DFT results

ωB97M-V/SMD//B3LYP-D4 gives the first reaction intermediate formed when HF breaks the Si-Ge bond of Si(GeH3)(OH)2-GeH3 (a model cluster for SiGe) in water (4 further explicit waters, etchant at 1 mol/L, associative path; at this point: adduct) a Wiberg bond order between the central Si and the leaving Ge of 0.89, a central Si atomic charge (IAO) of 1.19 e, an IAO-derived partial atomic charge on the Ge being displaced of 0.14 e and a Wiberg bond index (WBI) for the new Si-F bond of 0.38.